First-principles data

Compound; Case; Method; Remark; Result
clean Si(111)(2×2) with adatoms; "band of the Si-H stretch of SiH bonded to three Si (mixed with the antisymmetric Ge-H stretch of GeH3 bonded to Si; one mode per cell) at the reacting site after the step GeH4(g) → GeH3* + H* (at an adatom and the nearest rest atom (bare Si and bare Si)), 1.5 nm² cell"; PBEsol; "not checked against measurements; the product may have lower forms"; out-of-plane IR intensity per cell 5.1 km/mol
adsorbate-free Ru(0001); "band of the rock of CH3 bonded to C (the 3rd highest in wavenumber of 4 such; 2 modes per cell) at the reacting site after the step AlMe2(OiPr) → AlMe(OiPr)* + Me*, 1.0 nm² cell"; PBEsol; "not checked against measurements; the product may have lower forms"; out-of-plane IR intensity per cell 1.5 km/mol
hydroxylated monoclinic HfO2(001), with 7.6 bridging OH per nm²; "band of the skeletal bend at Hf bonded to six O (mixed with the skeletal bend at Mo bonded to Cl and five O; Mo-O stretch of O bonded to two Hf and Mo; one mode per cell) at the reacting site after the step O-H* + MoO2Cl2 → O-MoO2Cl* + HCl, 1.1 nm² cell"; PBEsol; "not checked against measurements; the product may have lower forms; less sure, as it couples to atoms that were held; rough, from few k-points"; I_IR per cell (in-plane, x + y) 540 km/mol
AlN(10-10) passivated with one NH2 group on every outermost Al and one H atom on every outermost N; band of the symmetric N-H stretch of NH2 bonded to Hf (2 modes per cell) at the reacting site after the step N-H* + N-Hf(NH2)3* → (N)2Hf(NH2)2* + NH3 (earlier: HfCl4 binds at N-H and loses Cl as HCl, then NH3 replaces the grafted group's Cl with NH2, releasing HCl (three times)), 0.9 nm² cell; rev-vdW-DF2; "not checked against measurements; the product may have lower forms"; out-of-plane IR intensity per cell 0.0 km/mol
(101) surface of α-cristobalite SiO2 with 4.9 Q³ silanols/nm²; band of the O-H stretch of OH bonded to Si (one mode per cell) at the reacting site after the step O-HfI3* + H → O-HfI2* + HI (earlier: HfI4 binds at O-H and loses I as HI), 1.6 nm² cell; PBEsol; "not checked against measurements; the product may have lower forms"; out-of-plane IR intensity per cell 51 km/mol
GaN(10-10), with one NH2 on each top Ga and one H on each top N; band of the symmetric N-H stretch of weakly hydrogen-bonded NH2 bonded to Ga and Hf (one mode per cell) at the reacting site after the step N-H* + HfCl4 → N-HfCl3* + HCl, 1.0 nm² cell; r2SCAN+rVV10; "not checked against measurements; the product may have lower forms"; out-of-plane IR intensity per cell 1.3 km/mol
(0001) face of beta-Si3N4 carrying 6.0 NH2 sites and 6.0 NH sites per nm²; band of the antisymmetric Si-N stretch of NH bonded to two Si (one mode per cell) at the reacting site before the step Ru(chd)(CO)3 → Ru(chd)(CO)2* + CO (chd = 1,3-cyclohexadiene), 1.5 nm² cell; rev-vdW-DF2; "not checked against measurements; less sure, as it couples to atoms that were held"; out-of-plane IR intensity per cell 3.2 km/mol
OH-terminated amorphous InGaZnO4 (6.9 OH nm⁻²); "band of the bend of OH bonded to Ga and In (the highest in wavenumber of 3 such; one mode per cell) at the reacting site after the step O-H* + O-SiH2(NEt2)* → (O)2SiH2* + HNEt2 (earlier: SiH2(NEt2)2 binds at O-H and loses NEt2 as HNEt2), 1.2 nm² cell"; r2SCAN+rVV10; "not checked against measurements; one small patch, and a learned potential made the glass; the product may have lower forms"; out-of-plane IR intensity per cell 8.0 km/mol
half a monolayer of O in threefold-hollow sites on Mo(110), 2×1; band of the symmetric N-H stretch of weakly hydrogen-bonded NH2 bonded to two Mo (one mode per cell) at the reacting site after the step NH3 → NH2* + H* (NH3 dissociates at a bond to H), 1.1 nm² cell; PBEsol; "not checked against measurements; the product may have lower forms"; out-of-plane IR intensity per cell 6.0 km/mol
bare Rh(111); band of the antisymmetric C-H stretch of CH3 bonded to Si (6 modes per cell) at the reacting site after the step SiMe3(NMe2) → SiMe3* + NMe2*, 1.0 nm² cell; r2SCAN+rVV10; "not checked against measurements; the product may have lower forms"; out-of-plane IR intensity per cell 27 km/mol
surface-hydroxylated α-Al2O3(1-102) with both non-bridging (4.1 nm⁻²) and bridging (4.1 nm⁻²) OH; band of the O-H stretch of OH bonded to three Al (one mode per cell) at the reacting site after the step O-H* + HfCl4 → O-HfCl3* + HCl, 1.2 nm² cell; r2SCAN+rVV10; "not checked against measurements; the product may have lower forms"; out-of-plane IR intensity per cell 11 km/mol
adsorbate-free Ir(111); "band of the bend of IrH bonded to 9 Ir (the lower in wavenumber of 2 such; one mode per cell) at the reacting site before the step Et* + H* → C2H6 (earlier: C2H6 dissociates at a bond to H), 1.0 nm² cell"; rev-vdW-DF2; not checked against measurements; out-of-plane IR intensity per cell 0.0 km/mol
hydroxylated monoclinic ZrO2(-111) slab carrying 4.5 bridging OH groups per square nanometer; "band of the bend of OH bonded to two Zr (the higher in wavenumber of 2 such; one mode per cell) at the reacting site before the step O-H* + O-HfCl3* → (O)2HfCl2* + HCl (earlier: HfCl4 binds at O-H and loses Cl as HCl), 1.3 nm² cell"; PBEsol; not checked against measurements; out-of-plane IR intensity per cell 0.3 km/mol
hydroxylated hexagonal La2O3(0001), with 10.0 OH per nm²; "band of the O-H stretch of weakly hydrogen-bonded OH bonded to three La (the lower in wavenumber of 2 such; one mode per cell), 1.2 nm² cell"; PBEsol; "not checked against measurements; one of several forms of this termination"; out-of-plane IR intensity per cell 4.6 km/mol
clean Si0.25Ge0.75(001)-2×1; "band of the rock of SiH2 bonded to C and Si (mixed with the motion of the slab's own bonds; one mode per cell) at the reacting site after the step SiH3CH3(g) → SiH2CH3* + H* (at the two atoms of one dimer (bare Si and bare Si)), 2.5 nm² cell"; PBEsol; "not checked against measurements; the product may have lower forms; rough, from few k-points"; I_IR per cell (in-plane, x + y) 5.4 km/mol
hydroxylated MgO(111), bridging OH density 13.1/nm²; "band of the O-H stretch of weakly hydrogen-bonded OH bonded to Hf and three Mg (the higher in wavenumber of 2 such; one mode per cell) at the reacting site after the step O-H* + Hf(NMe2)4 → O-Hf(NMe2)3* + HNMe2, 0.9 nm² cell"; PBEsol; "not checked against measurements; the product may have lower forms; rough, from few k-points"; I_IR per cell (in-plane, x + y) 74 km/mol
Si0.5Ge0.5(100) with every dimer's Si capped by OH and its Ge by H, the OH groups on alternate sides of the row; band of the Ge-H stretch of GeH bonded to Ge and two Si (one mode per cell) at the reacting site after the step O-H* + SiMe3(NMe2) → O-SiMe3* + HNMe2, 1.2 nm² cell; r2SCAN+rVV10; "not checked against measurements; one random arrangement of the alloy; the product may have lower forms"; out-of-plane IR intensity per cell 26 km/mol
adsorbate-free Cu(111); "band of the C-H stretch of CH3 bonded to N (mixed with the symmetric C-H stretch of CH3 bonded to Si; 2 modes per cell) at the reacting site after the step SiMe3(NMe2) → SiMe3* + NMe2*, 0.9 nm² cell"; r2SCAN+rVV10; "not checked against measurements; the product may have lower forms"; out-of-plane IR intensity per cell 35 km/mol